Calculated properties

## Ba2UCmO6 (Fm-3m)
HSE06 results
computed minimum direct band gap: 3.89 eV